Computed values

Crystal	Symmetry	measured	Theory	Result
BiIrO3	C2/c	-	r²SCAN+rVV10	D_calc 10.92 g/cm3; signed distance to the hull of all other phases (positive above) 119 meV per atom; cohesion energy 4.75 eV per atom; DOS at the Fermi level 0.31 per eV per atom
AsCu₃MnRu	Pm	-	DFT-r2SCAN	D_calc 8.82 g/cm3; signed distance to the hull of all other phases (positive above) 48 meV per atom; cohesion energy 4.16 eV per atom; DOS at the Fermi level 0.29 per eV per atom
AlBiGe	Pm	-	r²SCAN+rVV10	D_calc 6.78 g/cm3; signed distance to the hull of all other phases (positive above) 64 meV per atom; cohesion energy 3.39 eV per atom; DOS at the Fermi level 0.21 per eV per atom
DyMnSi	Pnma	-	DFT-r2SCAN	D_calc 7.17 g/cm3; signed distance to the hull of all other phases (positive above) -4 meV per atom; DOS at the Fermi level 0.73 per eV per atom
F₈IY	P1	-	r²SCAN+rVV10	D_calc 3.19 g/cm3; signed distance to the hull of all other phases (positive above) 153 meV per atom; cohesion energy 3.99 eV per atom
Cr₂N₂Ti	C2/m	-	DFT-r2SCAN	D_calc 5.78 g/cm3; signed distance to the hull of all other phases (positive above) 93 meV per atom; cohesion energy 5.28 eV per atom; DOS at the Fermi level 0.30 per eV per atom
AsBrO₄Te	P2₁/m	-	r²SCAN+rVV10	D_calc 4.92 g/cm3; signed distance to the hull of all other phases (positive above) 91 meV per atom; cohesion energy 3.62 eV per atom
NiO₄Sr₃	Pmmm	-	DFT-r2SCAN	D_calc 5.38 g/cm3; signed distance to the hull of all other phases (positive above) 1 meV per atom; cohesion energy 5.22 eV per atom
Sr2RuIO6	P-1	-	DFT-r2SCAN	D_calc 5.32 g/cm3; signed distance to the hull of all other phases (positive above) 56 meV per atom; cohesion energy 4.65 eV per atom
MgO₆Sn₂V	R3	-	r²SCAN+U	D_calc 5.88 g/cm3; signed distance to the hull of all other phases (positive above) 89 meV per atom
Cs4LiInSn3	Cc	-	DFT-r2SCAN	D_calc 4.19 g/cm3; signed distance to the hull of all other phases (positive above) -14 meV per atom; cohesion energy 2.20 eV per atom
InNbSn	P6₂22	-	DFT-r2SCAN	D_calc 7.80 g/cm3; signed distance to the hull of all other phases (positive above) 74 meV per atom; cohesion energy 4.09 eV per atom; DOS at the Fermi level 0.43 per eV per atom
WFeSi2	Pbam	-	DFT-r2SCAN	D_calc 9.97 g/cm3; signed distance to the hull of all other phases (positive above) 108 meV per atom; cohesion energy 5.67 eV per atom; DOS at the Fermi level 0.33 per eV per atom
NbVO5	Pmn21	-	DFT-r2SCAN	D_calc 4.05 g/cm3; signed distance to the hull of all other phases (positive above) 69 meV per atom; cohesion energy 6.27 eV per atom
NiSe₅Te	P1	-	r²SCAN+rVV10	D_calc 5.23 g/cm3; signed distance to the hull of all other phases (positive above) 43 meV per atom; cohesion energy 3.10 eV per atom
AlCo₂Zn	Fm3̄m	-	DFT-r2SCAN	D_calc 7.60 g/cm3; cohesion energy 3.83 eV per atom; DOS at the Fermi level 0.31 per eV per atom
Al₂O₆W	P4₂/mnm	-	DFT-r2SCAN	D_calc 6.40 g/cm3; signed distance to the hull of all other phases (positive above) 13 meV per atom; cohesion energy 6.43 eV per atom
CuGaO	I4/mmm	-	DFT-r2SCAN	D_calc 5.74 g/cm3; signed distance to the hull of all other phases (positive above) 774 meV per atom; cohesion energy 3.62 eV per atom; DOS at the Fermi level 0.12 per eV per atom
LaMg₃N₃	P6̄m2	-	DFT-r2SCAN	D_calc 4.51 g/cm3; signed distance to the hull of all other phases (positive above) 257 meV per atom; cohesion energy 4.19 eV per atom
BiNbO4	Cmc21	BiNbO4 (phase not stated): density = 7.297 g/cm³ (from XRD lattice parameters)	DFT-r2SCAN	D_calc 7.04 g/cm3; signed distance to the hull of all other phases (positive above) 49 meV per atom; cohesion energy 5.60 eV per atom
Bi₂S₅Si	P1̄	-	r²SCAN+rVV10	D_calc 4.67 g/cm3; cohesion energy 3.65 eV per atom
Au₄ClP	P1̄	-	r²SCAN+rVV10	D_calc 11.89 g/cm3; signed distance to the hull of all other phases (positive above) 49 meV per atom; cohesion energy 3.52 eV per atom; DOS at the Fermi level 0.22 per eV per atom
Mo2CoAs3	P63/mmc	-	r²SCAN+rVV10	D_calc 8.69 g/cm3; signed distance to the hull of all other phases (positive above) 21 meV per atom; cohesion energy 4.64 eV per atom; DOS at the Fermi level 0.37 per eV per atom
As₂SnY₃	P3̄m1	-	DFT-r2SCAN	D_calc 5.63 g/cm3; signed distance to the hull of all other phases (positive above) 54 meV per atom; cohesion energy 5.00 eV per atom; DOS at the Fermi level 0.23 per eV per atom